First-principles data

Q: What does rev-vdW-DF2//r²SCAN+rVV10 give for the etch step (*O)SiF3 + HF(g) + H2O(g) → *OH + H2O(g) + SiF4(g) (HF breaking the last Si-O back bond, with H2O as the proton's relay; once the site has reacted with 2 HF) on low-cristobalite SiO$_2$(101) with 4.9 NH$_2$ per square nanometre (1.63 nm² slab model) (remark: r2SCAN+rVV10 missed its lab check on barriers; a better way to the gas may need less; a higher saddle may lie on the way; a lower path may exist; a proton is already shared or passed in the adsorbed state; the saddle covers only a later part of the step; the surface is metastable, as it has a lower form)?
A: The max(E$_{later}$ − E$_{earlier}$) over all pairs of states on the reaction pathway, desorption included is 1.35 eV.

Q: What does r²SCAN with half a core hole give for an O atom (neighbours In at 2.01 Å (which has 5 O), In at 2.08 Å (5 O), In at 2.09 Å (5 O); 2.44 Å from the defect) at an O vacancy (charge +2; the missing O was bonded to 3 In; nearest metals In at 2.1 Å, In at 2.2 Å, In at 2.4 Å, In at 2.8 Å and In at 3.3 Å) in amorphous In$_2$O$_3$ (broadening = 1 eV, energy calibrated to expt. ZnO peak) (remark: such values missed their lab check; a learned potential made the glass)?
A: The O K-edge NEXAFS peak position (5th of 5) is 545.3 eV.

Task: estimate the r²SCAN with a full core hole result for an O atom (neighbours In at 2.07 Å (which has 5 O), In at 2.10 Å (5 O), In at 2.12 Å (6 O), Zn at 2.19 Å (4 O)) in amorphous indium zinc oxide with an atomic In:Zn ratio of 5:1 (non-defective cell, melt-quench realization 4, spectrum broadened by 1 eV, photon energies calibrated using the experimental ZnO peak) (remark: such values missed their lab check; a learned potential made the glass).
Answer: X-ray absorption onset E$_{onset}$ at the O K edge (0.25 Mb criterion) 531.81 eV, center of mass of the O K-edge XAS spectrum between 528 and 548 eV 538.61 eV, energy position of peak 1 of 2 in the O K-edge X-ray absorption near-edge structure 533.7 eV and energy of the 2nd of 2 maxima in the oxygen K-edge X-ray absorption spectrum 539.3 eV

Task: estimate the RPBE on rescaled r²SCAN geometries result for Cl bound to the Mo vacancy in Mo$_2$C (molybdenum hemicarbide) [Pbcn] (remark: not checked against measurements; the lowest interstitial has a host atom off its site, which may take a high barrier to reach; in the undisturbed crystal it would dissolve less, bind to vacancies more strongly and perhaps move faster).
Answer: log10 of the vacancy concentration per host atom required to trap 50% of the Cl at 100 °C -53.0, log10 of the vacancy concentration per host atom required to trap 50% of the Cl at 400 °C -29.5 and log10 of the vacancy concentration per host atom required to trap 50% of the Cl at 800 °C -18.6

Q: What does hybrid DFT (HSE06) give for Ge on Ga's site with added H near the interface of Si3N4 on the polar faces of GaN (3.2 Å from the Si$_3$N$_4$/Ga-face GaN(0001) interface (interface 1), on the GaN side) (remark: one site in one model; not checked against measurements)?
A: The binding energy of H relative to a free H atom (positive if bound), charge state 0 before and after binding is 1.72 eV and the E$_{bind}$(H) (isolated-atom reference, exothermic positive, E$_F$ = E$_{CBM}$ of GaN) is 1.30 eV.

Task: estimate the PBEsol on r²SCAN geometries result for vacancy-mediated migration of potassium in IrAl [Pm$\bar{3}$m] (on the Al sublattice, in a pair with one Al vacancy) (remark: not checked against measurements; may not be converged with the cell's size).
Answer: solute–vacancy binding energy (positive = attractive) -0.29 eV

Q: What does DFT (r2SCAN) give for the P vacancy at the In-core 90° Shockley partial in InP (indium(III) phosphide) [F$\bar{4}$3m] (Burgers vector 1/6⟨112⟩, line along ⟨110⟩, glide plane (111), core structure: glide set, with the double-period reconstruction, one defect per 16.7 Å of line) (remark: this method missed its lab check in Si; includes the potential of a charged line, which depends on the cell)?
A: The dislocation binding energy of the defect with charge +1, positive if attractive is 1.49 eV.

Task: estimate the PBEsol on r²SCAN geometries result for vacancy-mediated migration of molybdenum in RhSi (rhodium monosilicide) [Pnma] (Rh-substitutional, in a pair with V_Rh, axes chosen so that c > a > b) (remark: the same calculation in r2SCAN missed its lab check; an upper bound).
Answer: Q at fixed vacancy concentration 2.57 eV

Task: estimate the optB88-vdW//rev-vdW-DF2 result for Cu(CH$_3$C(CH$_2$)CH$_3$)* ⟶ Cu* + CH$_3$C(CH$_2$)CH$_3$* over the mixed Al/Cu termination of θ-phase CuAl$_2$(101) (remark: this method puts whole depositions too far uphill).
Answer: reaction energy for separately adsorbed reactants and products 0.15 eV

Q: What does r²SCAN ΔSCF on r²SCAN+rVV10 geometries give for an N atom (bonded to 2 C and Si) of intact adsorbed SiH(NMe2)3 on ZrO$_2$($\bar{1}$11) (monoclinic, hydroxylated, bridging OH at 4.5 nm⁻²) (0.75 nm⁻² coverage) (remark: not checked against measurements; a bond of the surface opens)?
A: The N 1s XPS chemical shift vs. gas-phase SiH[N(CH3)2]3 (N bonded to 2 C and Si) is 0.07 eV, the initial-state N 1s binding-energy shift vs. N bound to 2 C and Si in gas-phase tris(dimethylamino)silane (TDMAS) is 0.94 eV and the final-state (screening) part of the N 1s shift relative to N bonded to 2 C and Si in gaseous SiH(NMe2)3 is -0.87 eV.

Q: What does hybrid DFT (HSE06) give for a palladium-on-aluminum substitution in Al$_7$BN$_8$ [Cm] (ordered-alloy cell, site 4b, N coordination number 4, mean interatomic distance to these N atoms 1.90 Å)?
A: The zero-phonon line (ZPL) for electron capture at q = 0 is 2.78 eV, the structural relaxation energy after a defect of charge 0 captures an electron is 0.73 eV, the ⟨ħω⟩ (e⁻ capture, initial q = 0) is 82 meV, the HR factor S, lower limit (e⁻ capture, charge state 0) is 9.0, the classical energy barrier to non-radiative electron capture by the defect in charge state 0 is 1.43 eV and the vertical emission energy for radiative electron capture by the 0 state is 2.05 eV.

Q: What does r²SCAN+rVV10 give for the reaction Sn* + TaF5(g) → [1 Ta in Sn's place, with 1 F adsorbed]* + SnF4(g) at a top Sn atom (originally bonded to 5 O) on bare rutile SnO2(110) (1.29 nm² cell) (remark: not checked against measurements; sensitive to the slab's thickness)?
A: The ΔE$_{conv}$ is 1.07 eV.

Task: estimate the optB88-vdW//rev-vdW-DF2 result for the reaction Ir(EtCp)(chd)(g) + 4.633 N2H4(g) → Ir(s) + 139/15 HCN(g) + 17/3 H2(g) + 56/15 CH4(g) (chd: 1,3-cyclohexadiene) (remark: this method missed its lab check, putting depositions too far uphill).
Answer: ΔE$_{elec}$ of reaction 5.78 eV, Gibbs reaction energy at 200 °C, all gases at 1 bar each -5.69 eV, Gibbs reaction energy at 300 °C, all gases at 1 bar each -7.62 eV and Gibbs reaction energy at 400 °C, all gases at 1 bar each -9.56 eV

Q: What does r²SCAN+rVV10//rev-vdW-DF2 give for the reaction Rh(CH2CHCH2)(CO)2* → Rh(CH2CHCH)(CO)2* + H* on Al/Rh-terminated RhAl(110) precovered with 4.0 C2H5 per nm² (1.01 nm² cell) (remark: the same calculation in rev-vdW-DF2 missed its lab check on clean surfaces' barriers; the layer rearranges into a higher form than its reference, and a lower one may exist; the barrier may be too high, as the path starts above the reactants' lowest state)?
A: The activation barrier relative to the adsorbed reactant is 1.46 eV.

Q: What does rev-vdW-DF2 give for the band of the rock of CH3 bonded to Si (mixed with the antisymmetric Si-C stretch of CH3 bonded to Si; the 2nd highest in wavenumber of 3 such; 2 modes per cell) at the reacting site after the step O-H* + SiMe3(NMe2) → O-SiMe3* + HNMe2 on amorphous InGaZnO$_4$ with 6.9 OH/nm² (A$_{cell}$ = 1.2 nm²) (remark: not checked against measurements; one small patch, and a learned potential made the glass; the product may have lower forms)?
A: The absolute IR intensity A per cell (E-field perpendicular to the surface) is 13 km/mol.

Task: estimate the r²SCAN + T-matrix and Boltzmann transport result for gold at an interstitial site in cubic gallium(III) arsenide ([defect] = 1×10²⁰ cm⁻³, q = +1, ignoring scattering from mobile carriers) (remark: this method missed its lab check on dopants that give free carriers; the defect's scattering is probably a little low).
Answer: κ$_L$ at 200 K 22.1 W/m·K, κ$_L$ at 400 K 14.0 W/m·K and κ$_L$ at 600 K 10.4 W/m·K

Task: estimate the r²SCAN+rVV10 result for the band of the symmetric C-H stretch of CH3 bonded to Si (one mode per cell) at the reacting site after the step SiMe3(NMe2) → SiMe3* + NMe2* on bare Mo(110) surface (A$_{cell}$ = 1.1 nm²) (remark: not checked against measurements; the product may have lower forms).
Answer: absolute IR intensity A per cell (E-field perpendicular to the surface) 11 km/mol

Q: What does ωB97M-V/SMD//B3LYP-D4 give for the aqueous cleavage of the Sn-O bond of Sn(OH)3-OSn(OH)2CH3 (a cluster model of a tin-oxo resist) by acid hydrolysis with H3O⁺ (3 further explicit waters, etchant at 1 mol/L, hydrolysis) (remark: this method missed its lab check; includes the metal's uptake of water; the metal may hold too few waters; forms with a further bridge, which can be much lower, were left out)?
A: The relative electronic energy of the Sn–O cleavage transition state (separated reactants as zero) is -114.9 kJ/mol.

Task: estimate the CCSD(T) with measured sublimation enthalpies result for the reaction WCl$_5$(g) + 5 HI(g) → W(s) + 5/2 I2(g) + 5 HCl(g).
Answer: ΔH$_{rxn}$(298 K) 0.39 eV

Q: What does r²SCAN+rVV10//rev-vdW-DF2 give for the reaction Ti(C6H6)2(g) + 2/3 Si3H8(g) → TiSi2(s) + C6H6(g) + 3 C2H2(g) + 8/3 H2(g) (remark: this method missed its lab check, putting depositions too far uphill)?
A: The ΔE$_{elec}$ of reaction is 5.52 eV, the Gibbs reaction energy at 200 °C, all gases at 1 bar each is 1.90 eV, the Gibbs reaction energy at 300 °C, all gases at 1 bar each is 1.22 eV and the Gibbs reaction energy at 400 °C, all gases at 1 bar each is 0.54 eV.

Q: What does DFT (r2SCAN) give for P trapped at a vacancy of Ta in TaSi2 [P6222] (P next to 7 Si and 2 Ta)?
A: The QTAIM atomic charge q(P) is -1.00 e and the V$_{Bader}$(P) is 16.5 Å^3.

Q: What does LAK on r²SCAN geometries give for an O atom (bonded to 2 In and 1 Ga; 2.91 Å from the defect) at an O vacancy (charge +2; the missing O was bonded to 3 In; nearest metals In at 2.3 Å, In at 2.6 Å, Ga at 2.9 Å, In at 3.3 Å and Ga at 3.4 Å) in amorphous indium gallium oxide with an atomic In:Ga ratio of 2:1 (remark: such values missed their lab check; a learned potential made the glass; the sign means little, as η is near 1)?
A: The ¹⁷O quadrupolar coupling constant C_Q is -4.68 MHz.

Task: estimate the r²SCAN on HSE06 geometries result for a chromium-on-silicon substitution in 3C-carborundum [F$\bar{4}$3m] (3C polytype, charge 0, spin 1, about Td symmetry, nucleus: Si with 4 C at 1.89 Å, 5.34 Å from the atom with the most spin, mean of 12 alike) (remark: the isotropic part lacks core polarization).
Answer: isotropic ²⁹Si hyperfine parameter A$_{iso}$ -0.53 MHz and ²⁹Si anisotropic hyperfine parameter b (with A∥ = a + 2b) -0.09 MHz

Q: What does r²SCAN with a full core hole give for an O atom (of a hydroxyl; neighbours Zn at 2.02 Å (which has 4 O), Zn at 2.06 Å (5 O), Zn at 2.06 Å (4 O); H at 0.975 Å; 0.97 Å from the defect) at interstitial H (charge +1; as a hydroxyl; nearest metals Zn at 2.4 Å, Zn at 2.4 Å, Zn at 2.5 Å, Zn at 2.6 Å and Zn at 2.8 Å) in amorphous gallium zinc oxide with an atomic Ga:Zn ratio of 1:5 (broadening = 1 eV, energy calibrated to expt. ZnO peak) (remark: not checked against measurements; a learned potential made the glass; includes a lasting rearrangement of the glass)?
A: The σ$_{peak}$ (O K-edge absorption, 1st of 4 peaks) is 1.27 Mb, the maximum cross-section σ$_{max}$ of O K-edge absorption peak 2 of 4 is 1.34 Mb, the peak absorption cross section σ$_{peak}$ at the oxygen K edge (3rd peak out of 4) is 0.43 Mb and the absolute height of the 4th of 4 oxygen K-edge XAS peaks is 0.41 Mb.

Q: What does DFT (r2SCAN) give for Zn on Ga's site next to interstitial Be in wurtzite GaN [P63mc] (charge +1, Cs symmetry, local vibrational mode: the 7th highest of 7, in a phonon gap) (remark: its lab check passed, but had no case like this)?
A: The harmonic wavenumber shift Δν for ¹⁵N-for-¹⁴N substitution at one nitrogen atom 1.75 Å from the defect's beryllium is -6.6 cm^-1.

Task: estimate the RPBE//rev-vdW-DF2 result for the reaction Cu(hfac)2(g) + 16/3 NH3(g) → Cu(s) + 3 C2H2(g) + 4 CO(g) + 8/3 N2(g) + 12 HF(g) (hfac: hexafluoroacetylacetonate) (remark: this method missed its lab check, putting depositions too far uphill).
Answer: ΔE$_{elec}$ of reaction 5.13 eV, Gibbs reaction energy at 200 °C, all gases at 1 bar each -7.50 eV, Gibbs reaction energy at 300 °C, all gases at 1 bar each -9.86 eV and Gibbs reaction energy at 400 °C, all gases at 1 bar each -12.22 eV

Q: What does hybrid DFT (HSE06) give for S on N's site with added H near the interface of SiO2 on the polar faces of GaN (3.9 Å from the SiO$_2$/Ga-face GaN(0001) interface (interface 1), on the GaN side) (remark: one site in one model; not checked against measurements)?
A: The E$_b$ (>0 bound) vs. interstitial H at 4.8 Å in GaN, E$_F$ = E$_{VBM}$(GaN) is -0.06 eV, the H trapping energy relative to the H interstitial 4.8 Å into GaN (positive = bound), E$_F$ at the gap center of GaN is -0.06 eV and the H binding energy, interstitial reference 4.8 Å into the GaN (positive = bound), n-type limit with E$_F$ at the GaN CBM is 0.34 eV.

Q: What does LAK on r²SCAN geometries give for a Ga atom (bonded to 4 O at 1.85 to 1.89 Å) in amorphous gallium zinc oxide with an atomic Ga:Zn ratio of 2:1 (sample 8, generated by quenching, no defect introduced) (remark: such values missed their lab check; a learned potential made the glass)?
A: The quadrupole interaction constant C_Q of the ⁷¹Ga nucleus is 13.8 MHz.

Task: estimate the hybrid DFT (HSE06) result for a V_O–S complex near the m-HfO$_2$(001)/a-SiO$_2$ interface (0.2 Å from interface 1 in m-HfO$_2$) (remark: one site in one model; the defect moves or rebonds away from this site).
Answer: net magnetic moment (spin only) in charge state +1 1 Bohr magnetons, shortest interatomic distance from the S atom to a bonded neighbour, Hf, charge state +1 2.544 Å, IAO charge of the S atom, charge state +1 -0.27 e and Hirshfeld spin on the main spin-bearing atom, S, q = +1 0.63 Bohr magnetons

Q: What does ωB97X-D3(BJ) give for gaseous Cu(acac)(thf)⁻ (doublet, in loosely held pieces, anion of: (acetylacetonato)(tetrahydrofuran)copper) (remark: the ion is at best metastable)?
A: The shortest copper–oxygen distance is 2.126 Å.

Task: estimate the ωB97M-V//ωB97X-D3(BJ) result for the gas-phase WBr5 + Al(C2H5)3 ligand-exchange product complex before dissociation into W(C2H5)Br4 and Al(C2H5)2Br (doublet) (remark: not checked against measurements; strong spin-orbit coupling is left out).
Answer: enthalpy change from the free reactants at 298 K -172.1 kJ/mol

Q: What does DFT (r2SCAN) give for a calcium-on-magnesium substitution in MgZn$_3$Se$_4$ [P$\bar{4}$3m] (ordered alloy)?
A: The minimum Ca–Se interatomic distance in charge state 0 is 2.77 Å and the magnitude of the Ca displacement from its lattice site for defect charge 0 is 0.02 Å.